{"compound": "AuAgRbCl6", "space_group": "P1", "method": "hybrid DFT (HSE06)", "theoretical band gap [eV]": 1.6}
{"compound": "MoIrPt2", "space_group": "Pmm2", "method": "DFT (r2SCAN)", "theoretical band gap [eV]": 0.0}
{"compound": "Zn5RhSc6", "space_group": "Cmmm", "method": "DFT (r2SCAN)", "theoretical band gap [eV]": 0.0}
{"compound": "ZnNi2FeC", "space_group": "P4/mmm", "method": "DFT (r2SCAN)", "theoretical band gap [eV]": 0.0}
{"compound": "MgPbTl2O6", "space_group": "R3", "method": "hybrid DFT (HSE06)", "theoretical band gap [eV]": 1.3}
{"compound": "CaSb3O4Br3", "space_group": "I4mm", "method": "r2SCAN+rVV10", "theoretical band gap [eV]": 1.1}
{"compound": "Cu2FeGeS4", "space_group": "I-42m", "method": "GW (G₀W₀@r2SCAN)", "theoretical band gap [eV]": 1.2}
{"compound": "SnAlSc2C", "space_group": "P4/mmm", "method": "DFT (r2SCAN)", "theoretical band gap [eV]": 0.0}